- V$_{2}$CrB (space group Pnma, orthorhombic): PBE formation energy -0.3 eV per atom
- NaLuAg$_{8}$Sb$_{4}$ (space group C2/m, monoclinic): PET-OMAD-S (machine-learned potential) formation energy -0.2 eV per atom